Simulation summary

Compound & Case & Functional & Remark & Result \\
\hline
α-cristobalite SiO$_{2}$ (101) with silanol number α$_{OH}$ = 4.9 nm⁻² (single silanols) & O atom (in C4H10GaO3; bonded to H and O; donating an H bond to O) of the adsorbed product of the step O-GaEt2* + O3 → O-GaEt(CH2CH2-OOOH)* (earlier: GaEt3 binds at O-H and loses Et as C2H6), 0.61 nm⁻² coverage & r²SCAN+rVV10 & the product may have lower forms & d_O-H 0.99 Å; d_O-O 1.43 Å; length of the hydrogen bond donated to oxygen, measured between H and the acceptor 1.73 Å; height above the topmost non-hydrogen atom of the adsorbate-free surface 1.4 Å \\
hydrogenated amorphous silicon-carbon alloy (a-SiC:H) with 42 at.% H (model composition Si$_{40}$C$_{44}$H$_{60}$) & reaction Si-C + CH3OH → Si-OCH3 + H-C of one molecule with one Si-C bond, for cleavage of one typical Si–C bond of length 1.89 Å, Si center bound to 4 C, departing C bound to 2 H and 2 Si, angles at C of 105°, 107° and 115° to the bond & r²SCAN+rVV10 & the glass is a bond-switching model; other bonds change too & zero-point energy correction to the reaction energy (relative to the free gas and the empty glass) 0.10 eV \\
3C-SiC & P$_\text{Si}$-C$_\text{Si}$ complex, 3C polytype, charge +1, Cs symmetry, local vibrational mode: the 6th highest of 6, mainly a stretch of C-C, in a phonon gap & DFT (r2SCAN) & - & E$_{kin}$(atom)/E$_{kin}$(mode) for one C at 1.69 Å from the defect C 0.53; mode kinetic energy fraction on the defect C 0.10; fraction of the mode's kinetic energy on one C atom 1.67 Å from the defect C (larger fraction of 2 such atoms) 0.05; E$_{kin}$(atom)/E$_{kin}$(mode) for C at 1.67 Å from the defect C (smaller ratio of 2 such atoms) 0.04; E$_{kin}$(atom)/E$_{kin}$(mode) for one C at 1.72 Å from the defect C 0.04 \\
CdI$_{2}$-type ZnCl$_{2}$ layer stacked antiparallel on PtS$_{2}$ in the AbC AcB configuration & sites labeled bottom to top, uppercase for anions and lowercase for cations, strained to the same lattice parameter & optB86b-vdW & not checked against measurements & interlayer spacing d (between the facing atomic planes) 3.032 Å; out-of-plane potential difference (top minus bottom, in vacuum) 204.8 mV; rigid-layer shear mode frequency 17.6 1/cm; layer-breathing mode (LBM) frequency for rigid layers 32.0 1/cm \\
H$_{2}$O on C$_{6}$H$_{6}$-precovered Mo(321) (1.2 C$_{6}$H$_{6}$/nm²) & periodic surface cell of 1.67 square nanometres & RPBE//rev-vdW-DF2 & the same calculation in rev-vdW-DF2 missed its lab check on clean surfaces; the clean surface's cell may differ in width & adsorption energy relative to that on the clean surface (positive = destabilized) -0.04 eV \\
amorphous In-Ga-Zn oxide (In:Ga:Zn = 1:1:2) & O atom (bonded to 1 In, 1 Ga and 1 Zn; 3.35 Å from the defect) at interstitial H (charge -1; as a hydroxyl; nearest metals Zn at 2.4 Å, Zn at 2.5 Å, Zn at 2.6 Å, Zn at 2.7 Å and In at 2.8 Å) & DFT (r2SCAN) & such values missed their lab check; a learned potential made the glass; it may ionize in a larger cell; metals trap two of the electrons, and in HSE06 such forms are almost never as stable as charge +1 & electric quadrupole coupling constant C_Q of the O-17 nucleus 4.39 MHz; electric field gradient asymmetry parameter 0.64 \\
the gas-phase dissociative ionization e⁻ + GeMe3(NMe2) → GeMe2(NMe2)⁺ + CH3 + 2 e⁻ & - & CCSD(T)//ωB97X-D3(BJ) & not checked against measurements & thermochemical threshold at 0 K 9.00 eV \\
alpha-Al$_{2}$O$_{3}$ & Mn$_\text{Al}$, charge +1, spin 3/2, about C3 symmetry, nucleus: Al with 6 O at 1.84 to 2.02 Å, 3.57 Å from the atom with the most spin, mean of 3 alike & r²SCAN on HSE06 geometries & - & e²qQ/h of ²⁷Al 3.01 MHz; Voronoi spin population of the atom 0.003 electrons \\